Simulation summary

Formula & Symmetry & System & Functional & Remark & Result & measured \\
\hline
ordered Zn$_{0.5}$Cd$_{0.5}$Te & #160 & Sb-on-Zn substitution, site fraction 1/7 & rev-vdW-DF2 & doubtful: it includes the strain energy of another functional's geometry & substitution energy 2.1 eV & - \\
Hf$_{2}$TiIrO$_{8}$ & - & thin (010)-oriented layer, thickness ≈ 10 Å, indexed as {110} in the underlying tetragonal cell & DFT (r2SCAN) & - & density of states within about 0.2 eV of the Fermi level 0.193 states/eV per atom; spin polarisation near the Fermi level -94.40 %; largest spin moment on one atom 0.861 μB & - \\
KTlSe$_{3}$ & #36 & - & PET-MAD-S 1.6+D3(BJ) (machine-learned potential) & without LO-TO splitting & highest zone-center phonon 247 cm⁻¹ & - \\
BaPbHfZrO6 & F-43m & - & SCAN & doubtful: it includes the strain energy of another functional's geometry & energy of mixing from BaPbHf2O6 and BaPbZr2O6 in the Fm-3m structure -0.442 meV/atom & - \\
M-YTaO4 & C2/c & Cu substituting for Ta, 25% Cu & DFT-PBEsol & - & net spin moment of the cell 2 μB; largest spin moment on one atom 0.557 μB & - \\
Sc$_{4}$Ir$_{2}$Si & - & thin (0001)-oriented layer, ~15 Å thick, indexed on the ordered crystal's axes, outermost Sc replaced by Hf & DFT (LDA) & - & work function 3.3 eV & - \\
Bi$_{2}$O$_{2}$Se (bismuth oxyselenide) & #15 & - & SevenNet-l3i5+D3(BJ) (machine-learned potential) & without LO-TO splitting & highest zone-center phonon 457 cm⁻¹ & - \\
La$_{2}$WMoC$_{3}$ & #8 & - & HSE12 & - & density of states within about 0.4 eV of the Fermi level 0.285 states/eV per atom & - \\
TiSn$_{3}$S$_{5}$Se$_{3}$ & #6 & - & M06-SX & - & calculated widest gap near the Fermi level 0.600 eV; calculated gap between filled and empty levels 0.600 eV & - \\
BaNi2P4 & I4/mmm & - & DFT-PBEsol & - & volume 17 Å³ per atom & - \\
BeTe & P42/mnm & S substituting for Te, 1 in 16 & DFT-PBEsol & - & substitution energy -1.1 eV & - \\
YMnFeSi2 & I-4m2 & - & DFT-PBEsol & - & bulk modulus 151 GPa & - \\
Ti$_{2}$RuAu (110) & #123 & d$_{slab}$ = 6.4 Å & DFT (r2SCAN) & - & density of states within about 0.2 eV of the Fermi level 0.848 states/eV per atom & - \\
LiInSe$_{2}$ (LISe) & #166 & - & DFT (LDA) & - & calculated band gap 0.7 eV & LiInSe2 (Pna21): band gap 2.85 eV \\
Ca$_{3}$Ga$_{2}$Ge$_{2}$ (010) & #71 & d$_{slab}$ = 8.9 Å & MACE-MPA-0 (machine-learned potential) & - & surface energy 0.8 J/m² & - \\
Hf3Ta4NbC8 & Cm & N substituting for C (site 2 of 8), 1 in 24 & DFT (r2SCAN) & - & density of states within about 0.4 eV of the Fermi level 0.269 states/eV per atom & - \\
BaYAgS2Se & Cmcm & Br substituting for Se, 1 in 6 & BLYP & - & calculated widest gap near the Fermi level 1.688 eV; calculated gap between filled and empty levels 0.000 eV & - \\
Ca2Pt2GaSn3 & Cm & - & DFT-PBEsol & - & density of states within about 0.4 eV of the Fermi level 0.336 states/eV per atom & - \\
Li$_{4}$BaAs$_{2}$ (10-11) & #166 & d$_{slab}$ = 11.4 Å & hybrid DFT (HSE06) & - & surface energy 0.5 J/m² & - \\
chalcopyrite cadmium germanium diarsenide & - & Ga-on-Ge substitution, site fraction 1/8 & DFT (r2SCAN) & - & lattice constant a 5.959 Å; lattice constant c 11.37 Å; mean distance from the doped site to its 4 nearest neighbours 2.449 Å; change in volume per atom -0.061 % & - \\
K$_{2}$LiCrF$_{6}$ & #225 & Pt-on-Cr substitution, site fraction 1/4 & DFT (r2SCAN) & doubtful: two programs disagree under PBEsol & substitution energy 7.5 eV & - \\
Nb$_{2}$C (niobium hemicarbide) & #164 & (10-10) surface, d$_{slab}$ = 10.8 Å & DFT (LDA) & - & work function 3.5 eV & - \\
MgIrGe & P4/nmm & Cu substituting for Ir, 1 in 8 & hybrid DFT (HSE06) & - & substitution energy 1.6 eV & - \\
Sc$_{2}$RhGa$_{3}$ & #194 & - & DFT-PBEsol & doubtful: the average over energy may be far from the value at the Fermi level itself, and can even change the other way & density of states within about 0.4 eV of the Fermi level 0.656 states/eV per atom & - \\
YbRu2P2 & I4/mmm & neutral Ru-on-P antisite, 25-atom cell, from the pure elements & DFT-PBEsol & - & formation energy 3.5 eV & - \\
NbGe2 & P6422 & neutral Ge vacancy, 27-atom cell, Ge-rich & r²SCAN+D3(BJ)-ATM & - & formation energy 1.7 eV & - \\
LaB$_{8}$ & #191 & - & optPBE-vdW & - & density of states within about 0.4 eV of the Fermi level 0.414 states/eV per atom & - \\
Ga2O3 & P63/mmc & neutral F interstitial, 40-atom cell & hybrid DFT (HSE06) & - & calculated widest gap near the Fermi level 2.025 eV; calculated gap between filled and empty levels 2.025 eV; net spin moment of the cell 1 μB; largest spin moment on one atom 0.657 μB & undoped Ga2O3 (β, monoclinic): band gap 4.8 eV (approximate) \\
Sn3Ge3Si2C4 & P1 & - & hybrid DFT (HSE06) & - & density of states within about 0.4 eV of the Fermi level 0.066 states/eV per atom & - \\
Nb$_{2}$Fe$_{3}$Co & #166 & Mn-on-Co substitution, site fraction 1/4 & hybrid DFT (HSE06) & - & substitution energy 1.1 eV & - \\
Ca$_{6}$AuAg & #139 & neutral Ca vacancy (13-fold site), cell size N$_{atoms}$ = 32 & DFT (r2SCAN) & - & density of states within about 0.4 eV of the Fermi level 0.856 states/eV per atom & - \\
ordered AlAs$_{0.75}$Sb$_{0.25}$ & #38 & P-on-Sb substitution, site fraction 1/4 & DFT (r2SCAN) & - & substitution energy -1.1 eV & - \\